tetragonal Tl2SeBr6 [I4/m], neutral Tl-site vacancy (VTl), 36-site supercell, all Δμ = 0 relative to the elemental phases by r2SCAN+rVV10 → ΔEf 3.10 eV